Simulation summary

crystal; space group; system; measured; functional; result
potassium hexafluoronickelate(IV); Fm-3m; -; a = 8.11 Å (cubic); HSE06; lattice constant a 8.206 Å
lanthanum metaborate; C2/c; P_O (site 1 of 3), sublattice concentration 1/36; -; HSE06; "lattice constant a 10.26 Å; lattice constant b 8.201 Å; lattice constant c 6.782 Å; mean distance from the doped site to its 2 nearest neighbours 1.928 Å; change in volume per atom 4.367 %"
In4GaN5; Imm2; -; -; HSE06; "lattice constant a 3.447 Å; lattice constant b 17.32 Å; lattice constant c 4.884 Å; density 6.824 g/cm³; mean distance to the nearest neighbour 2.073 Å; shortest distance between two atoms 1.956 Å"
AgCu6In; P-6m2; -; -; r2SCAN; "lattice constant a 5.355 Å; lattice constant c 4.309 Å"